* RhNiSr₃O₆ (R3̄c), pair of Ni_Rh and Rh_Ni antisite defects, charge: 0: r2SCAN+U antisite pair formation energy (nearby sites) 1.20 eV